InGaO3 (Cm, #8) was studied in PBEsol, where its electron effective mass m* equals 0.18 m_e.

VTaO4 (P-4m2) was studied in PBE (remark: doubtful: the gap is so narrow that the bands may be inverted), where its electron effective mass m* equals 1.25 m_e.

BaGeO3 (R32) was studied in r²SCAN+rVV10, where its electron effective mass m* equals 0.39 m_e.

Within PBEsol, OsSbS (P21/c) (+1.5% uniaxial strain along [100]) is found to have an electron effective mass m* of 0.76 m_e.

In2AlP2As (Imm2) (-3% uniaxial strain along [010], other dimensions held) was studied in GLLB-SC, where its electron effective mass m* equals 0.12 m_e.

Within PBEsol, a sheet of BiSb3Te6 is found to have an electron effective mass m* of 0.09 m_e.

Within GFN1-xTB (tight binding), MoWS2Se2 (P-6m2) (+1.5% biaxial strain in the (0001) plane, other dimensions held) is found to have an electron effective mass m* of 0.55 m_e.

ScGa2AlO6 (Cm, #8) (+4.5% (001) biaxial strain) was studied in LDA, where its electron effective mass m* equals 0.34 m_e.

ordered MoS1.5Se0.5 (P3m1, #156) (strained +1.2% in shear between [11-20] and [0001]) was studied in LDA (remark: doubtful), where its electron effective mass m* equals 0.54 m_e.

TlPbBr3 (Pm-3m, #221) was studied in PBE, where its electron effective mass m* equals 0.22 m_e.

Within PBE, tungsten disulfide (P6_3/mmc, #194) is found to have an electron effective mass m* of 0.50 m_e.

AlTaC2 (P63mc) was studied in r2SCAN, where its electron effective mass m* equals 0.42 m_e.